| Formula | Space group | System | Functional | Remark | Result |
|---|---|---|---|---|---|
| isolated neutral C–V atom pair | - | in the lowest electronic state located | scalar-relativistic r2SCAN | - | ΔE from the lowest to the next-lowest electronic configuration found at R = 0.8 Å 0.52 eV; ΔE from the lowest to the next-lowest electronic configuration found at R = 0.9 Å 0.01 eV; ΔE from the lowest to the next-lowest electronic configuration found at R = 1 Å 0.80 eV; ΔE from the lowest to the next-lowest electronic configuration found at R = 1.1 Å 0.71 eV; ΔE from the lowest to the next-lowest electronic configuration found at R = 1.2 Å 0.62 eV; ΔE from the lowest to the next-lowest electronic configuration found at R = 1.3 Å 0.81 eV |
| reaction of H3O⁺(aq) with the GaP model cluster Ga(OH)2(H2O)-PH2 that hydrolyzes the Ga–P bond | - | hydrolysis reaction, 3 additional explicit waters, etchant concentration 1 mol/L | ωB97M-V/SMD//B3LYP-D4 | this method missed its lab check; the change with temperature is unreliable; the metal has fewer neighbors than in many solids, so may react far more easily than its film; the metal may hold too few waters; ωB97M-V's barriers on metals are below measured ones | Δ‡G at 80 °C (greatest increase from the reactants or any preceding local minimum) 67.6 kJ/mol; base-10 logarithm of the per-bond Eyring rate in s⁻¹ at 80 °C and an etchant concentration of 1 mol L⁻¹ 2.9; Δ‡G at 160 °C (greatest increase from the reactants or any preceding local minimum) 82.8 kJ/mol; base-10 logarithm of the per-bond Eyring rate in s⁻¹ at 160 °C and an etchant concentration of 1 mol L⁻¹ 3.0 |
| CF3CF2CHOH + H channel of gas-phase C2F5CH2OH dissociation | - | parent molecule: 2,2,3,3,3-pentafluoro-1-propanol | ωB97M-V//ωB97X-D3(BJ) | not checked against measurements | energy required to break the bond at T = 0 K 3.99 eV |
| HfZrO4 (HZO) | No. 65 | Ti-for-Hf substitution | r2SCAN with HSE06 band edges | such peaks were too low in GaN; this method missed its lab check on levels | luminescence band maximum for radiative capture of a hole by the defect with charge -1 2.87 eV |
| dissociative ionization of gaseous CrO2Br2 into CrOBr2 + O⁺ + 2 e⁻ by electron impact | - | - | r2SCAN-D4//ωB97X-D3(BJ) | not checked against measurements; the double hybrid and the other functionals disagree | 0 K thermochemical limit for the reaction 18.42 eV |
| the gas-phase dissociation GeH2(py) → GeH(py) + H | - | py: pyridine | ωB97M-V//ωB97X-D3(BJ) | not checked against measurements | energy required to break the bond at T = 0 K 2.93 eV |
| monoclinic zirconia | - | Zr interstitial, charge -1, spin 1/2, about C1 symmetry, nucleus: Zr with 7 O at 2.04 to 2.34 Å, 4.19 Å from the atom with the most spin | PBEsol on HSE06 geometries | not checked against measurements | ⁹¹Zr quadrupole coupling constant CQ -22.1 MHz |
| Au (gold) | No. 225 | lithium replacing gold at the intrinsic stacking fault on the (111) plane | RPBE on rescaled r2SCAN geometries (VASP) | not checked against measurements | ΔE_seg (site adjacent to the fault plane, nearest position, negative = segregation favored) 0.017 eV; segregation energy at the lowest-energy site near the fault (negative = bound) 0.001 eV |
| the gas-phase dissociation ZnMe(NiPr2) → ZnMe + NiPr2 | - | - | B2GP-PLYP-D3(BJ)//ωB97X-D3(BJ) | not checked against measurements | energy required to break the bond at T = 0 K 3.14 eV |
| a-SiO2 with an OH site density of 4.1 sites/nm² | - | reaction O-H* + GeCl4 → O-GeCl3* + HCl, 1.45 nm² slab cell, gas phase at 10 Pa | transition-state theory on r2SCAN+rVV10 | this method missed its lab check on sticking probabilities; a higher saddle may lie on the way; one patch of a glass that a learned potential made; the adsorbed and transition states count from slightly different forms of the surface; the slab has a lower form | log10 of the site-normalized net reaction rate in s⁻¹ at 150 °C, with competing channels neglected -4.7; log10 of the site-normalized net reaction rate in s⁻¹ at 250 °C, with competing channels neglected -3.9; log10 of the site-normalized net reaction rate in s⁻¹ at 350 °C, with competing channels neglected -3.3; log10 of the site-normalized net reaction rate in s⁻¹ at 450 °C, with competing channels neglected -2.9 |
| tetragonal PbTiO3 | P4mm | Mg on Ti's site | DFT (r2SCAN) | - | number of unpaired electrons in the -1 charge state 1; number of unpaired electrons in the -2 charge state 0.0 |
| Si3Ge (P-4m2) with B on 4.17% of the Si sites (1.5×10²¹ cm⁻³) | - | ordered alloy, periodic array of neutral dopants, site beside 4 Si, at the undoped r2SCAN lattice, site symmetry -42m, no spin-orbit coupling | HSE06 on r2SCAN geometries | not checked against measurements; another form is close in energy, and other methods may prefer it | VBM shift upon doping, with host-core alignment 0.188 eV; Bloch character retained by the valence band edge 99 %; boron character of the valence band edge 3.5 %; CBM energy of the doped crystal relative to the pristine CBM, after alignment at the host cores 0.045 eV; spectral weight PKm(k) of the conduction band edge state 99 %; B share of the CB edge 0.0 % |